Calculated properties

TS3 (GaCl$_2$(H$_2$O)-SbH$_2$ + HCl, Ga–Sb cleavage path, GaSb cluster model, aq.), 3 further explicit waters, etchant at 1 mol/L, its parts already together, a path on which the metal first binds the new group; at this point: Ga-Sb breaks / ωB97M-V/SMD//B3LYP-D4 / bond order (Wiberg) of the Ga–Sb linkage to the departing fragment: 0.45 / IAO charge on the central Ga atom: 0.77 e / leaving-antimony IAO charge: 0.53 e
TS1 for Ga–Sb cleavage by HBr in the GaSb cluster model GaCl$_2$(H$_2$O)-SbH$_2$ in aqueous solution, 3 further explicit waters, etchant at 1 mol/L, its parts already together, a path on which the metal first binds the new group; at this point: Ga-Br forms and Ga-O breaks / ωB97M-V/SMD//B3LYP-D4 / bond order (Wiberg) of the Ga–Sb linkage to the departing fragment: 0.99 / IAO charge on the central Ga atom: 0.54 e / leaving-antimony IAO charge: 0.21 e / Ga-Br WBO (bond being formed): 0.29
the first transition state in the aqueous cleavage of the Ga-Sb bond of Ga(OH)2(H2O)-SbH2 (a cluster model of GaSb) by HCl, 3 further explicit waters, etchant at 1 mol/L, its parts already together, a path on which the metal first binds the new group; at this point: Ga-Cl forms / ωB97M-V/SMD//B3LYP-D4 / bond order (Wiberg) of the Ga–Sb linkage to the departing fragment: 1.02 / IAO charge on the central Ga atom: 0.92 e / leaving-antimony IAO charge: 0.19 e / Ga-Cl WBO (bond being formed): 0.20
GaSb model cluster Ga(OH)$_2$(H$_2$O)-SbH$_2$ at the second transition state of its gallium–antimony bond scission by H$_3$PO$_4$ in aqueous medium, 3 further explicit waters, etchant at 1 mol/L, a path on which the metal first binds the new group; at this point: 2 H transfers / ωB97M-V/SMD//B3LYP-D4 / bond order (Wiberg) of the Ga–Sb linkage to the departing fragment: 0.86 / IAO charge on the central Ga atom: 1.06 e / leaving-antimony IAO charge: 0.47 e
first reaction intermediate formed when HCl breaks the Ga-Sb bond of Ga(OH)$_2$(H$_2$O)-SbH$_2$ (a model cluster for GaSb) in water, 3 further explicit waters, etchant at 1 mol/L, its parts already together, a path on which the metal first binds the new group; at this point: with the bond whole and a new group other than water on the metal / ωB97M-V/SMD//B3LYP-D4 / bond order (Wiberg) of the Ga–Sb linkage to the departing fragment: 0.99 / IAO charge on the central Ga atom: 0.82 e / leaving-antimony IAO charge: 0.16 e / Wiberg bond index of the newly formed Ga–Cl bond: 0.79
TS3 (GaCl$_2$(H$_2$O)-SbH$_2$ + HBr, Ga–Sb cleavage path, GaSb cluster model, aq.), 3 further explicit waters, etchant at 1 mol/L, its parts already together, a path on which the metal first binds the new group; at this point: Ga-Sb breaks / ωB97M-V/SMD//B3LYP-D4 / bond order (Wiberg) of the Ga–Sb linkage to the departing fragment: 0.49 / IAO charge on the central Ga atom: 0.70 e / leaving-antimony IAO charge: 0.55 e